First-principles data

Task: estimate the PET-OMat-S (machine-learned potential) result for rhombohedral ordered Ga₁.₅Al₀.₅O₃ (R3, #146) (-1% isotropic strain within the (0001) plane).
Answer: energy relative to the unstrained cell 2.835 meV/atom and mean in-plane stress, positive in tension -4.668 GPa

Task: estimate the GGA-PBEsol result for InN (-3.6% isotropic strain within the (112̄0) plane).
Answer: energy relative to the unstrained cell 26.28 meV/atom and mean in-plane stress, positive in tension -7.147 GPa

Q: What does GFN1-xTB (tight binding) give for InGaN2 (P3m1) (+2.4% biaxial strain in the (0001) plane, other dimensions held)?
A: The energy relative to the unstrained cell is 9.899 meV/atom and the mean in-plane stress, positive in tension is 4.221 GPa.

Task: estimate the LDA result for α-PbO (-1% isotropic strain within the (001) plane).
Answer: energy relative to the unstrained cell 1.692 meV/atom and mean in-plane stress, positive in tension -1.466 GPa